An O atom (bonded to 1 Ga and 2 Zn; to 1 Ga and 3 Zn without the defect; 1.60 Å from the defect) at an O vacancy (charge +2; the missing O was bonded to 2 In and 2 Zn; nearest metals Zn at 2.2 Å, Zn at 2.2 Å, Ga at 2.7 Å, In at 2.8 Å and In at 2.9 Å) in amorphous 1:1:4 indium-gallium-zinc oxide was studied in HSE06 on r2SCAN geometries (remark: such values missed their lab check; a learned potential made the glass), where its ¹⁷O quadrupolar coupling constant C_Q equals 5.01 MHz.
An O atom (bonded to 1 In, 1 Ga and 1 Zn; 2.46 Å from the defect) at interstitial H (charge +1; as a hydroxyl; nearest metals Zn at 2.3 Å, Ga at 2.5 Å, Zn at 2.5 Å, In at 2.7 Å and Ga at 2.9 Å) in amorphous 2:1:2 indium-gallium-zinc oxide was studied in HSE06 on r2SCAN geometries (remark: such values missed their lab check; a learned potential made the glass), where its ¹⁷O quadrupolar coupling constant C_Q equals 5.60 MHz.
An O atom (bonded to 1 In and 2 Ga; 3.86 Å from the defect) at interstitial H (charge +1; as a hydroxyl; nearest metals Zn at 2.3 Å, Zn at 2.4 Å, Ga at 2.4 Å, Ga at 2.5 Å and In at 3.0 Å) in amorphous In-Ga-Zn oxide (In:Ga:Zn = 2:3:1) was studied in HSE06 on r2SCAN geometries (remark: such values missed their lab check; a learned potential made the glass), where its ¹⁷O quadrupolar coupling constant C_Q equals 4.22 MHz.
An O atom (bonded to 2 Ga and 1 Zn; 3.77 Å from the defect) at interstitial H (charge +1; as a hydroxyl; nearest metals Ga at 2.4 Å, Ga at 2.5 Å, Ga at 2.5 Å, Zn at 3.0 Å and Ga at 3.1 Å) in amorphous Ga-Zn oxide (Ga:Zn = 5:1) was studied in LAK on r2SCAN geometries (remark: such values missed their lab check; a learned potential made the glass), where its ¹⁷O quadrupolar coupling constant C_Q equals 5.90 MHz.
An O atom (bonded to 2 In and 2 Ga; 2.64 Å from the defect) at an O vacancy holding one H (charge +1; as H on metal; the missing O was bonded to 1 In, 1 Ga and 1 Zn; nearest metals Ga at 1.8 Å, Zn at 1.9 Å, In at 2.3 Å, Ga at 3.2 Å and Ga at 3.5 Å) in amorphous In-Ga-Zn oxide (In:Ga:Zn = 3:2:1) was studied in r2SCAN (remark: such values missed their lab check; a learned potential made the glass), where its ¹⁷O quadrupolar coupling constant C_Q equals 4.35 MHz and its electric field gradient asymmetry parameter equals 0.46.
An O atom (bonded to 2 Ga and 2 Zn; to 2 Ga and 1 Zn without the defect; 3.26 Å from the defect) at interstitial H (charge +1; as a hydroxyl; nearest metals Ga at 2.3 Å, Zn at 2.6 Å, Zn at 2.6 Å, Ga at 3.0 Å and Zn at 3.3 Å) in amorphous Ga-Zn mixed oxide with a molar Ga-to-Zn ratio of 2:1 was studied in r2SCAN (remark: such values missed their lab check; a learned potential made the glass), where its ¹⁷O quadrupolar coupling constant C_Q equals -3.05 MHz and its electric field gradient asymmetry parameter equals 0.46.
Within r2SCAN, an O atom (bonded to 3 In and 1 Zn at 2.06 to 2.16 Å) in amorphous In-Zn mixed oxide with a molar In-to-Zn ratio of 2:1 (defect-free, quenched sample 5) (remark: such values missed their lab check; a learned potential made the glass) is found to have a ¹⁷O quadrupolar coupling constant C_Q of 2.08 MHz and an electric field gradient asymmetry parameter of 0.70.
An O atom (bonded to 1 In and 3 Zn; to 4 Zn without the defect; 3.55 Å from the defect) at an O vacancy (charge +2; the missing O was bonded to 1 Ga and 2 Zn; nearest metals Zn at 2.0 Å, Ga at 2.4 Å, Zn at 2.7 Å, Zn at 2.8 Å and Ga at 3.3 Å) in amorphous 2:1:3 indium-gallium-zinc oxide was studied in LAK on r2SCAN geometries (remark: such values missed their lab check; a learned potential made the glass; includes a lasting rearrangement of the glass), where its ¹⁷O quadrupolar coupling constant C_Q equals 2.99 MHz.
Within HSE06 on r2SCAN geometries, an O atom (bonded to 1 Ga and 2 Zn; 2.90 Å from the defect) at an O vacancy holding one H (charge -1; as H on metal; the missing O was bonded to 2 Ga and 1 Zn; nearest metals Ga at 1.2 Å, Ga at 1.7 Å, Zn at 2.7 Å, Ga at 3.5 Å and Zn at 3.6 Å) in amorphous Ga-Zn mixed oxide with a molar Ga-to-Zn ratio of 1:1 (remark: such values missed their lab check; a learned potential made the glass; metals trap two of the electrons) is found to have a ¹⁷O quadrupolar coupling constant C_Q of 4.84 MHz.
Within r2SCAN, an O atom (bonded to 2 Ga; 3.32 Å from the defect) at an O vacancy holding one H (charge +1; as H on metal; the missing O was bonded to 3 Ga; nearest metals Ga at 1.7 Å, Ga at 1.9 Å, Ga at 2.3 Å, Ga at 3.0 Å and Ga at 3.7 Å) in glassy Ga2O3 (remark: such values missed their lab check; a learned potential made the glass) is found to have a ¹⁷O quadrupolar coupling constant C_Q of 4.37 MHz and an electric field gradient asymmetry parameter of 0.89.
An O atom (of a hydroxyl; neighbours Ga at 1.91 Å (which has 4 O), In at 2.28 Å (5 O), In at 2.61 Å (6 O); H at 0.970 Å; 0.97 Å from the defect) at interstitial H (charge -1; as a hydroxyl; nearest metals Ga at 2.4 Å, In at 2.7 Å, In at 2.7 Å, In at 2.9 Å and In at 3.1 Å) in amorphous 4:1:1 indium-gallium-zinc oxide was studied in r2SCAN (remark: such values missed their lab check; a learned potential made the glass; metals trap two of the electrons, and in HSE06 such forms are almost never as stable as charge +1; includes a lasting rearrangement of the glass), where its ¹⁷O quadrupolar coupling constant C_Q equals -6.72 MHz and its electric field gradient asymmetry parameter equals 0.77.
An O atom (bonded to 3 Ga; 3.08 Å from the defect) at an O vacancy (charge 0; the missing O was bonded to 3 Ga; nearest metals Ga at 1.5 Å, Ga at 1.7 Å, Ga at 2.5 Å, Ga at 3.3 Å and Ga at 3.5 Å) in amorphous 1:4:1 indium-gallium-zinc oxide was studied in LAK on r2SCAN geometries (remark: such values missed their lab check; a learned potential made the glass), where its ¹⁷O quadrupolar coupling constant C_Q equals 3.99 MHz.
Within HSE06 on r2SCAN geometries, an O atom (bonded to 2 In and 2 Ga; 2.89 Å from the defect) at an O vacancy holding two H (charge +2; as one H on metal and a hydroxyl; the missing O was bonded to 1 In and 2 Ga; nearest metals Ga at 1.8 Å, Ga at 2.0 Å, In at 2.6 Å, In at 3.3 Å and In at 3.3 Å) in amorphous In-Ga mixed oxide with a molar In-to-Ga ratio of 2:1 (remark: such values missed their lab check; a learned potential made the glass; includes a lasting rearrangement of the glass) is found to have a ¹⁷O quadrupolar coupling constant C_Q of -2.78 MHz.
Within HSE06 on r2SCAN geometries, an O atom (bonded to 1 In and 3 Ga at 1.90 to 2.59 Å) in amorphous In-Ga mixed oxide with a molar In-to-Ga ratio of 1:2 (defect-free, quenched sample 3) (remark: such values missed their lab check; a learned potential made the glass) is found to have a ¹⁷O quadrupolar coupling constant C_Q of 4.05 MHz.
An O atom (bonded to 1 In and 2 Ga; 3.28 Å from the defect) at an O vacancy (charge 0; the missing O was bonded to 3 Ga; nearest metals Ga at 1.7 Å, Ga at 2.2 Å, Ga at 2.2 Å, Ga at 3.4 Å and Ga at 3.5 Å) in amorphous In-Ga mixed oxide with a molar In-to-Ga ratio of 1:5 was studied in HSE06 on r2SCAN geometries (remark: such values missed their lab check; a learned potential made the glass; includes a lasting rearrangement of the glass), where its ¹⁷O quadrupolar coupling constant C_Q equals 5.05 MHz.
An O atom (neighbours Ga at 1.91 Å (which has 4 O), Ga at 2.03 Å (5 O), In at 2.31 Å (6 O), In at 2.34 Å (5 O); 2.53 Å from the defect) at an O vacancy holding one H (charge +1; as H on metal; the missing O was bonded to 3 In and 1 Ga; nearest metals In at 2.0 Å, In at 2.1 Å, Ga at 2.1 Å, In at 2.7 Å and Ga at 3.7 Å) in amorphous In-Ga mixed oxide with a molar In-to-Ga ratio of 3:1 was studied in r2SCAN (remark: such values missed their lab check; a learned potential made the glass), where its ¹⁷O quadrupolar coupling constant C_Q equals 2.38 MHz and its electric field gradient asymmetry parameter equals 0.60.
An O atom (bonded to 4 Zn; 3.18 Å from the defect) at an O vacancy holding two H (charge +2; as one H on metal and a hydroxyl; the missing O was bonded to 4 Zn; nearest metals Zn at 1.9 Å, Zn at 1.9 Å, Zn at 2.1 Å, Zn at 3.2 Å and Zn at 3.4 Å) in amorphous In-Zn mixed oxide with a molar In-to-Zn ratio of 1:3 was studied in HSE06 on r2SCAN geometries (remark: such values missed their lab check; a learned potential made the glass), where its ¹⁷O quadrupolar coupling constant C_Q equals -2.82 MHz.
Within r2SCAN, an O atom (bonded to 1 In and 3 Zn; 3.53 Å from the defect) at an O vacancy (charge +2; the missing O was bonded to 2 In and 2 Zn; nearest metals Zn at 2.1 Å, Zn at 2.2 Å, In at 2.3 Å, In at 2.8 Å and In at 3.3 Å) in amorphous In-Zn mixed oxide with a molar In-to-Zn ratio of 1:1 (remark: such values missed their lab check; a learned potential made the glass) is found to have a ¹⁷O quadrupolar coupling constant C_Q of -1.17 MHz and an electric field gradient asymmetry parameter of 0.57.
Within HSE06 on r2SCAN geometries, an O atom (bonded to 2 Ga and 1 Zn; to 2 Ga and 2 Zn without the defect; 2.73 Å from the defect) at an O vacancy holding two H (charge +2; as one H on metal and a hydroxyl; the missing O was bonded to 2 Ga and 1 Zn; nearest metals Ga at 1.6 Å, Zn at 2.7 Å, Ga at 2.8 Å, Ga at 2.8 Å and Ga at 3.1 Å) in amorphous 1:2:1 indium-gallium-zinc oxide (remark: such values missed their lab check; a learned potential made the glass) is found to have a ¹⁷O quadrupolar coupling constant C_Q of 3.96 MHz.
Within HSE06 on r2SCAN geometries, an O atom (bonded to 1 Ga and 3 Zn; 3.74 Å from the defect) at interstitial H (charge -1; as a hydroxyl; nearest metals Zn at 2.4 Å, Ga at 2.6 Å, Zn at 2.6 Å, Ga at 2.6 Å and Zn at 3.0 Å) in amorphous Ga-Zn mixed oxide with a molar Ga-to-Zn ratio of 1:2 (remark: such values missed their lab check; a learned potential made the glass; metals trap two of the electrons, and in HSE06 such forms are almost never as stable as charge +1) is found to have a ¹⁷O quadrupolar coupling constant C_Q of 2.26 MHz.